Calculations on CdAg2GeSe2Te2 (space group C2) (ε = +1% along [010], all other strain components zero) with BLYP yield an E_strain of 0.366 meV per atom and a uniaxial stress σ (positive in tension) of 0.434 GPa. With DFT (LDA), we obtain for 1T-germanium diiodide (remark: without LO-TO splitting) a highest phonon wavenumber at q = 0 (without LO–TO splitting) of 180 cm⁻¹. With SevenNet-l3i5 (machine-learned potential), we obtain for SnGe4Se4Te (space group R3m) a bulk modulus B0 of 36 GPa. Calculations on NbTaSc2O8 (space group C2) with DFT (PBEsol) yield a formation enthalpy of -3.17 eV/atom. With vdW-DF3-opt1, we obtain for Cu2ZnPbSe4 (space group I-42m) (remark: doubtful: it includes the strain energy of another functional's geometry) a formation enthalpy of -0.28 eV/atom. Calculations on Mo3CrV4 (space group Fmmm) with hybrid DFT (HSE06) yield a density of electronic states g(E) within roughly 0.2 eV on either side of the Fermi level of 0.749 states/eV per atom. With DFT (LDA), we obtain for Mo3Ag (space group Cmmm) (remark: without LO-TO splitting) a highest phonon wavenumber at q = 0 (without LO–TO splitting) of 256 cm⁻¹. Calculations on KRb3O2 (space group P-4m2) with PET-OMat-S (machine-learned potential) yield a Voigt–Reuss–Hill shear modulus of 11.76 GPa, a Hill Young's modulus EH of 30.70 GPa, a second-order elastic constant C11 of 42.03 GPa, a second-order elastic constant C12 of 29.85 GPa, a second-order elastic constant C13 of 6.86 GPa and a second-order elastic constant C33 of 65.47 GPa. With HSE06+D3(BJ), we obtain for CdI2-type hafnium disulphide (shear strain of +4.5% between the [1-100] and [11-20] directions) a calculated band gap Eg of 1.75 eV. Experimentally, HfS2 (P-3m1) has a band gap of 1.96 eV (n-type). With DFT (PBEsol), we obtain for Sr2GaTaO6 (space group C2/m) a calculated density of 7.090 g/cm^3, an average nearest-neighbor distance ⟨dNN⟩ of 2.094 angstrom, a lattice constant a of 9.639 angstrom, a length of lattice vector b of 5.566 angstrom, a unit-cell parameter c of 5.593 angstrom and a lattice parameter β (conventional cell) of 125.4 degrees. Calculations on SnAu2Cd (space group Pm) with SevenNet-l3i5 (machine-learned potential) (remark: doubtful: it relaxed to a cell whose proportions differ from the given one's by over 8%) yield a Voigt–Reuss–Hill shear modulus of 7.48 GPa, a Hill Young's modulus EH of 21.51 GPa, a Poisson's ratio from the Hill-averaged bulk and shear moduli of 0.438, a polycrystalline longitudinal elastic wave velocity vl of 2.421 km s⁻¹, a polycrystalline transverse sound velocity of 0.802 km s⁻¹ and a Debye temperature from elastic constants of 96.49 K. With DFT (r2SCAN), we obtain for Y3N2 (space group R-3m) a density of electronic states g(E) within roughly 0.2 eV on either side of the Fermi level of 0.582 states/eV per atom, a polarization-averaged intraband plasma energy of 2.799 eV, a Drude plasma frequency for light polarized in the basal plane of 3.274 eV, an intraband plasma frequency ωp (E ∥ c) of 1.439 eV, a ρ × λ (directional average) of 22.46 10⁻¹⁶ Ω m² and an ab-plane ρ × λ of 16.30 10⁻¹⁶ Ω m².